First-principles data

4H-SiC [P63mc], Ti on C's site, 4H polytype, hexagonal (h) C site, charge +2, Ti relaxed off the site, like an interstitial beside a vacancy, no free-carrier scattering, 1e20 defects/cm³ by r²SCAN + T-matrix and Boltzmann transport (remark: this method missed its lab check on dopants that give free carriers; the defect's scattering is probably a little low) -> in-plane (⊥ c) lattice thermal conductivity at 300 K 162 W m-1 K-1, lattice contribution to the thermal conductivity in the c direction at 300 K 148 W m-1 K-1